Simulation summary

MACE-MPA-0 (machine-learned potential) predicts that PbGe$_{9}$ in No. 119 has a G$_{VRH}$ of 29.53 GPa, a VRH Young's modulus of 76.25 GPa, an elastic stiffness c11 of 110.2 GPa, an elastic stiffness c12 of 27.73 GPa, an elastic stiffness c13 of 46.45 GPa and an elastic stiffness c33 of 86.19 GPa.

PET-OMat-S (machine-learned potential) gives Ir$_{3}$Ni$_{4}$ in No. 12 a G$_{VRH}$ of 113.1 GPa, a VRH Young's modulus of 295.8 GPa, a Poisson's ratio (Voigt–Reuss–Hill average) of 0.308, a v$_{L}$ (polycrystal) of 5.132 km s⁻¹, a speed of sound (shear waves, polycrystal) of 2.703 km s⁻¹ and a θ$_{D}$ from elastic constants of 388.4 K.

PET-OMat-S (machine-learned potential) predicts that Ta$_{3}$SnSi in No. 65 has a G$_{VRH}$ of 74.14 GPa, a VRH Young's modulus of 194.5 GPa, a Poisson's ratio (Voigt–Reuss–Hill average) of 0.312, a v$_{L}$ (polycrystal) of 4.595 km s⁻¹, a speed of sound (shear waves, polycrystal) of 2.404 km s⁻¹ and a θ$_{D}$ from elastic constants of 306.3 K.

MACE-MPA-0 (machine-learned potential) predicts that Hg$_{3}$Zn$_{5}$S$_{6}$Se$_{2}$ in No. 156 has a G$_{VRH}$ of 20.51 GPa, a VRH Young's modulus of 54.68 GPa, an elastic stiffness c11 of 77.67 GPa, an elastic stiffness c12 of 39.11 GPa, an elastic stiffness c13 of 37.77 GPa and an elastic stiffness c33 of 111.2 GPa.

PET-OMat-S (machine-learned potential) gives Mn$_{2}$Al$_{3}$Ga$_{3}$ in No. 35 a G$_{VRH}$ of 54.63 GPa, a VRH Young's modulus of 139.6 GPa, a total-energy difference E − E(ordered C222) of 6.031 meV/atom, a Poisson's ratio (Voigt–Reuss–Hill average) of 0.278, a v$_{L}$ (polycrystal) of 5.552 km s⁻¹ and a speed of sound (shear waves, polycrystal) of 3.079 km s⁻¹.

PET-MAD-S 1.6 (machine-learned potential) predicts that Rb$_{2}$PdSSe in No. 8 has a G$_{VRH}$ of 16.92 GPa, a VRH Young's modulus of 43.38 GPa, a highest Gamma-point phonon wavenumber of the calculated cell of 301.7 cm^-1, a total-energy difference E − E(ordered Imm2) of -0.125 meV/atom, a Poisson's ratio (Voigt–Reuss–Hill average) of 0.282 and a v$_{L}$ (polycrystal) of 3.469 km s⁻¹.

MACE-MPA-0 (machine-learned potential) predicts that Fe5Ge7 in I4mm has a G$_{VRH}$ of 53.45 GPa, a VRH Young's modulus of 135.1 GPa, an elastic stiffness c11 of 171.2 GPa, an elastic stiffness c12 of 88.84 GPa, an elastic stiffness c13 of 51.95 GPa and an elastic stiffness c33 of 142.5 GPa.

BEEF-vdW gives LaZnPS in No. 166 a G$_{VRH}$ of 17.18 GPa, a VRH Young's modulus of 46.81 GPa, an elastic stiffness c11 of 82.06 GPa, an elastic stiffness c12 of 51.15 GPa and an elastic stiffness c13 of 43.51 GPa.

PET-OMAD-S (machine-learned potential) gives Hg3Bi3Te5Se in Cm (remark: doubtful: the cells may differ in a second way, such as a distortion that only some of them made, so their differences needn't come from the stated change) a G$_{VRH}$ of 10.76 GPa and a VRH Young's modulus of 29.89 GPa.

SevenNet-l3i5 (machine-learned potential) gives MoNb$_{2}$Si$_{3}$Ge$_{3}$ in No. 5 a G$_{VRH}$ of 67.92 GPa, a VRH Young's modulus of 176.1 GPa, a Poisson's ratio (Voigt–Reuss–Hill average) of 0.297, a v$_{L}$ (polycrystal) of 5.776 km s⁻¹, a speed of sound (shear waves, polycrystal) of 3.106 km s⁻¹ and a θ$_{D}$ from elastic constants of 415.8 K.

PBEsol predicts that Zn$_{4}$O$_{3}$Se in No. 121 (cell parameters taken from Zn$_{4}$O$_{3}$S) has a G$_{VRH}$ of 31.08 GPa, a VRH Young's modulus of 86.75 GPa, an elastic stiffness c11 of 165.3 GPa, an elastic stiffness c12 of 128.9 GPa and an elastic stiffness c13 of 127.3 GPa.

MACE-MPA-0 (machine-learned potential) gives OsAg2CuO4 in P2/m (remark: doubtful: it relaxed to a cell whose proportions differ from the given one's by over 8%) a G$_{VRH}$ of 19.67 GPa, a VRH Young's modulus of 54.75 GPa, a Poisson's ratio (Voigt–Reuss–Hill average) of 0.392, a v$_{L}$ (polycrystal) of 3.666 km s⁻¹, a speed of sound (shear waves, polycrystal) of 1.545 km s⁻¹ and a θ$_{D}$ from elastic constants of 218.8 K.

PET-OMat-S (machine-learned potential) gives LiMgSc$_{8}$Cu$_{2}$Zn$_{4}$ in No. 10 a G$_{VRH}$ of 33.10 GPa, a VRH Young's modulus of 85.18 GPa, a Poisson's ratio (Voigt–Reuss–Hill average) of 0.287, a v$_{L}$ (polycrystal) of 5.107 km s⁻¹, a speed of sound (shear waves, polycrystal) of 2.793 km s⁻¹ and a θ$_{D}$ from elastic constants of 347.1 K.

PET-MAD-S 1.6 (machine-learned potential) predicts that RbLiZnS2 in I-4m2 has a G$_{VRH}$ of 20.54 GPa, a VRH Young's modulus of 50.64 GPa, an elastic stiffness c11 of 81.25 GPa, an elastic stiffness c12 of 4.84 GPa, an elastic stiffness c13 of 15.27 GPa and an elastic stiffness c33 of 53.26 GPa.

MACE-MPA-0 (machine-learned potential) gives Li$_{7}$Nb$_{12}$S$_{24}$ in No. 2 a G$_{VRH}$ of 29.11 GPa, a VRH Young's modulus of 74.59 GPa, a Poisson's ratio (Voigt–Reuss–Hill average) of 0.281, a v$_{L}$ (polycrystal) of 4.794 km s⁻¹, a speed of sound (shear waves, polycrystal) of 2.644 km s⁻¹ and a θ$_{D}$ from elastic constants of 335.2 K.

PET-OMAD-S (machine-learned potential) gives Ag$_{4}$SeO$_{5}$ in No. 87 a G$_{VRH}$ of 45.64 GPa, a VRH Young's modulus of 122.0 GPa, an elastic stiffness c11 of 173.2 GPa, an elastic stiffness c12 of 81.56 GPa, an elastic stiffness c13 of 104.8 GPa and an elastic stiffness c33 of 205.7 GPa.

PET-MAD-S 1.6 (machine-learned potential) predicts that SrPdBr$_{6}$ in No. 166 has a G$_{VRH}$ of 9.73 GPa, a VRH Young's modulus of 21.08 GPa, an elastic stiffness c11 of 11.70 GPa, an elastic stiffness c12 of -0.01 GPa, an elastic stiffness c13 of 6.89 GPa and an elastic stiffness c33 of 48.60 GPa.

BEEF-vdW predicts that KHCl$_{2}$ in No. 166 (cell parameters taken from KHBr$_{2}$) has a G$_{VRH}$ of 3.06 GPa, a VRH Young's modulus of 7.37 GPa, an elastic stiffness c11 of 6.79 GPa, an elastic stiffness c12 of 1.64 GPa and an elastic stiffness c13 of 1.61 GPa.

PET-OMat-S (machine-learned potential) gives V$_{9}$W$_{4}$ in No. 166 a G$_{VRH}$ of 78.07 GPa, a VRH Young's modulus of 209.0 GPa, an elastic stiffness c11 of 322.3 GPa, an elastic stiffness c12 of 155.0 GPa, an elastic stiffness c13 of 166.4 GPa and an elastic stiffness c33 of 319.1 GPa.

PET-OMat-S (machine-learned potential) gives NbFe4Co in F-43m a G$_{VRH}$ of 82.10 GPa, a VRH Young's modulus of 213.6 GPa, an elastic stiffness c11 of 263.3 GPa, an elastic stiffness c12 of 136.1 GPa, an elastic stiffness c44 of 97.40 GPa and a Poisson's ratio (Voigt–Reuss–Hill average) of 0.301.

r2SCAN predicts that Mg$_{2}$SbAs$_{3}$ in No. 36 has a G$_{VRH}$ of 20.10 GPa, a VRH Young's modulus of 53.16 GPa, a Poisson's ratio (Voigt–Reuss–Hill average) of 0.322, a v$_{L}$ (polycrystal) of 4.396 km s⁻¹ and a speed of sound (shear waves, polycrystal) of 2.252 km s⁻¹.

SevenNet-0 (machine-learned potential) gives CuAg$_{7}$ in No. 139 (remark: doubtful) a G$_{VRH}$ of 16.77 GPa, a VRH Young's modulus of 47.48 GPa, an elastic stiffness c11 of 107.9 GPa, an elastic stiffness c12 of 85.89 GPa, an elastic stiffness c44 of 22.27 GPa and a highest Gamma-point phonon wavenumber of the calculated cell of 172.8 cm^-1.

PET-OMat-S (machine-learned potential) predicts that Nb$_{6}$FeRh in No. 200 has a G$_{VRH}$ of 81.79 GPa, a VRH Young's modulus of 215.2 GPa, an elastic stiffness c11 of 371.9 GPa, an elastic stiffness c12 of 106.1 GPa, an elastic stiffness c44 of 58.46 GPa and a Poisson's ratio (Voigt–Reuss–Hill average) of 0.316.

MACE-MPA-0+D3(BJ) (machine-learned potential) gives AuBiO$_{2}$ in No. 11 a G$_{VRH}$ of 18.18 GPa, a VRH Young's modulus of 49.70 GPa and a Poisson's ratio (Voigt–Reuss–Hill average) of 0.367.

r2SCAN gives GaAl$_{3}$SbAs$_{3}$ in No. 156 a G$_{VRH}$ of 40.40 GPa, a VRH Young's modulus of 101.2 GPa, an elastic stiffness c11 of 126.5 GPa, an elastic stiffness c12 of 43.40 GPa and an elastic stiffness c13 of 30.73 GPa.

r2SCAN predicts that RhAl in No. 198 (cell parameters taken from PdAl) has a G$_{VRH}$ of 77.68 GPa, a VRH Young's modulus of 199.9 GPa, an elastic stiffness c11 of 253.1 GPa, an elastic stiffness c12 of 107.5 GPa, an elastic stiffness c44 of 81.11 GPa and a Poisson's ratio (Voigt–Reuss–Hill average) of 0.286.

rigid-ion Morse (force field) predicts that SrFe2O4 in Imma (remark: doubtful: it relaxed to a cell whose proportions differ from the given one's by over 8%) has a G$_{VRH}$ of 36.06 GPa, a VRH Young's modulus of 99.88 GPa, a Poisson's ratio (Voigt–Reuss–Hill average) of 0.385, a v$_{L}$ (polycrystal) of 6.168 km s⁻¹, a speed of sound (shear waves, polycrystal) of 2.666 km s⁻¹ and a θ$_{D}$ from elastic constants of 388.3 K.

PET-OMat-S+D3(BJ) (machine-learned potential) gives Cd$_{2}$Hg$_{6}$S$_{5}$Se$_{3}$ in No. 156 a G$_{VRH}$ of 14.98 GPa, a VRH Young's modulus of 41.05 GPa, an elastic stiffness c11 of 73.61 GPa, an elastic stiffness c12 of 45.68 GPa, an elastic stiffness c13 of 37.85 GPa and an elastic stiffness c33 of 83.78 GPa.

PET-OMat-S (machine-learned potential) predicts that CoNb2Si2 in C2/m has a G$_{VRH}$ of 109.5 GPa, a VRH Young's modulus of 277.9 GPa, a Poisson's ratio (Voigt–Reuss–Hill average) of 0.269, a v$_{L}$ (polycrystal) of 7.062 km s⁻¹, a speed of sound (shear waves, polycrystal) of 3.969 km s⁻¹ and a θ$_{D}$ from elastic constants of 540.7 K.

PET-OMat-S (machine-learned potential) predicts that TaCo$_{3}$ in No. 59 has a G$_{VRH}$ of 90.09 GPa, a VRH Young's modulus of 237.8 GPa, a Poisson's ratio (Voigt–Reuss–Hill average) of 0.320, a v$_{L}$ (polycrystal) of 5.268 km s⁻¹, a speed of sound (shear waves, polycrystal) of 2.712 km s⁻¹ and a θ$_{D}$ from elastic constants of 393.6 K.

PBEsol gives LiSr$_{2}$RuO$_{6}$ in No. 87 (remark: doubtful) a G$_{VRH}$ of 37.12 GPa, a VRH Young's modulus of 98.79 GPa, an elastic stiffness c11 of 174.7 GPa, an elastic stiffness c12 of 51.74 GPa, an elastic stiffness c13 of 73.68 GPa and an elastic stiffness c33 of 130.2 GPa.

PET-OMat-S (machine-learned potential) gives AgAu$_{5}$P in No. 123 a G$_{VRH}$ of 15.81 GPa, a VRH Young's modulus of 45.28 GPa, an elastic stiffness c11 of 128.8 GPa, an elastic stiffness c12 of 101.4 GPa, an elastic stiffness c13 of 101.3 GPa and an elastic stiffness c33 of 136.5 GPa.